Task: estimate the r2SCAN result for LaI3 in P21/m, monoclinic.
Answer: volume 44.7 Å³ per atom